Calculated properties

MnTcO3 (manganese technetium oxide) [#148] by PBE with spin-orbit coupling in second variation => PBE orbital magnetic moment of the most magnetic atom 0.005 Bohr magnetons
HfMnP [Pnma] by PBE with spin-orbit coupling in second variation => PBE orbital magnetic moment of the most magnetic atom 0.060 Bohr magnetons
L10 NiFe by PBE with spin-orbit coupling in second variation => PBE orbital magnetic moment of the most magnetic atom 0.054 Bohr magnetons
Sc-Mn-Bi compound ScMnBi2 [#164] by PBE with spin-orbit coupling in second variation => PBE orbital magnetic moment of the most magnetic atom 0.096 Bohr magnetons